DFT results

We ran DFT (PBE) on the InSc2N3(10-10) surface (P-3m1) (slab thickness = 8.4 Å) (remark: doubtful: it includes the strain energy of another functional's geometry) and found that its surface energy σ is 2.71 J m⁻².
We ran PBE+D3(BJ) on a two-dimensional (2D) nanosheet of ZnMgCl4 (C2/m) (2 monolayers) and found that its cleavage energy Ecl is 0.21 J m⁻².
When CsCdI2Br (P4/mmm) is calculated with SCAN, the computed E_gap is 0.34 eV.
When a two-dimensional (2D) nanosheet of MoWS4 (Pmma) (1-layer slab) is calculated with PET-MAD-S 1.6+D3(BJ) (machine-learned potential), the cleavage energy Ecl is 0.48 J m⁻².
We ran DFT (PBEsol) on MoW2S8O (Cmmm) (remark: doubtful: the cell and its end members may not have kept one structure) and found that its energy of mixing ΔE_mix (reference states: W2MoO9 and W2MoS9, both in space group Cmmm) is 182.7 meV per atom.
When the w-BN(10-10) surface (slab thickness = 6.6 Å) is calculated with PET-OMat-S (machine-learned potential), the surface energy σ is -0.57 J m⁻².
We ran optB86b-vdW on Al2Li3Pd3 (Pmm2) and found that its near-Fermi-level density of states (DOS, window half-width ≈ 0.4 eV) is 0.401 states/eV per atom.
When the neutral B_N defect in B2NP (R3m) (relative to the pure elements, supercell of 28 atoms) is calculated with DFT (PBE) (remark: doubtful: it includes the strain energy of another functional's geometry), the formation enthalpy is 2.01 eV.
We ran DFT (PBE) on a (101) film of CaFe2P2 (about 7 Å thick, with As for the outermost P) and found that its computed E_gap is 0.00 eV.
We ran DFT (PBE) on the neutral Si_Ti defect in TiSi2O6 (C222) (relative to the pure elements, supercell of 36 atoms) (remark: doubtful: it includes the strain energy of another functional's geometry) and found that its formation enthalpy is 0.97 eV.
When the neutral Se_Te defect (site 2 of 3) in a sheet of Sb4SeTe5 (supercell of 20 atoms) is calculated with r2SCAN meta-GGA (remark: doubtful), the E_vac − E_VBM is 5.22 eV.
When the Ti_Nb defect in NbTa3As3P (C2) (site fraction 1/4) is calculated with DFT (PBE), the unit-cell parameter a is 4.861 Å, the lattice parameter b is 11.67 Å, the cell length c is 4.850 Å, the avg. dopant–NN distance (6 neighbors) is 2.592 Å and the lattice volume change on a per-atom basis is -0.128 %.